DFT results

Q: What does HSE06 + one-dimensional multiphonon theory give for interstitial Ir in wurtzite GaN (space group P63mc) (net spin 0 μB at charge +1 and 1 μB at charge 0) (remark: a lower electronic state was found; other routes probably dominate; such values missed their lab check badly, and real capture can be far faster)?
A: The direct multiphonon capture cross-section at 300 K (electron capture at charge +1) is 7e-15 cm², the direct multiphonon capture cross-section at 150 K (electron capture at charge +1) is 1.3e-14 cm², the direct multiphonon capture cross-section at 450 K (electron capture at charge +1) is 4.5e-15 cm², the direct multiphonon capture coefficient at 300 K (electron capture at charge +1) is 1.8e-07 cm³/s and the activation energy of the capture cross-section near 300 K (electron capture at charge +1) is -0.03 eV.